When Rh in solid solution in tungsten hemicarbide (W$_2$C) [P$\bar{3}$1m] (rich limits set by the pure elements or spontaneous vacancies, ignoring other compounds) is calculated with optB86b-vdW on r2SCAN geometries (remark: the same calculation in r2SCAN missed its lab check), the equilibrium activation energy of diffusion by W vacancies, from its most stable site (W-rich) is 4.27 eV and the equilibrium activation energy of diffusion by W vacancies, from its most stable site (C-rich) is 4.19 eV.